With DFT (r2SCAN), we obtain for Sr2Pd4GeBi3 (space group P-4m2) a formation enthalpy of -0.6 eV per atom.
Calculations on YbB6 (space group Pm-3m, #221) with DFT (r2SCAN) yield a formation enthalpy of -0.5 eV per atom.
With DFT (r2SCAN), we obtain for CuTm3SiS7 (space group P6_3, #173) a formation enthalpy of -1.7 eV per atom.
With DFT (r2SCAN), we obtain for PdIrGe2 (space group Pmc2_1, #26) a formation enthalpy of -0.4 eV per atom.
Calculations on W3Nb6Ta (space group P2_1/m, #11) with DFT (r2SCAN) yield a formation enthalpy of 0.0 eV per atom.
With r²SCAN+U, we obtain for ULi2Cs3Cl9 (space group P-3m1, #164) a formation enthalpy of -2.2 eV per atom.
With DFT (r2SCAN), we obtain for CsCuBeS2 (space group Cmme) a formation enthalpy of -1.0 eV per atom.
With r²SCAN+U+rVV10, we obtain for SnMnAg2Cl6 (space group R-3, #148) a formation enthalpy of -1.0 eV per atom.
Calculations on MgTi3Pt4 (space group Pmma) with DFT (r2SCAN) yield a formation enthalpy of -0.9 eV per atom.
Calculations on Zr2AgLi3S6 (space group C2/m, #12) with DFT (r2SCAN) yield a formation enthalpy of -1.5 eV per atom.
Calculations on Cs2Y2SeS3 (space group P3m1) with r²SCAN+rVV10 yield a formation enthalpy of -2.1 eV per atom.
With r²SCAN+U, we obtain for PuRb4O5 (space group I4/m, #87) a formation enthalpy of -2.1 eV per atom.
Calculations on BiPbK (space group Imm2, #44) with r²SCAN+rVV10 yield a formation enthalpy of -0.4 eV per atom.
Calculations on MoNb2Te2Se4 (space group R3m, #160) with r²SCAN+rVV10 yield a formation enthalpy of -0.8 eV per atom.
Calculations on PuCuTlSeS2 (space group P2_1/m, #11) with r²SCAN+rVV10 yield a formation enthalpy of -1.1 eV per atom.
Calculations on La2GeN (space group Cmcm) with DFT (r2SCAN) yield a formation enthalpy of -1.1 eV per atom.